According to PBE, orthorhombic NbTiSi$_4$ (F222) ((001) in-plane biaxial strain of -0.75%) has a density of states within about 0.2 eV of the Fermi level of 0.256 states/eV per atom.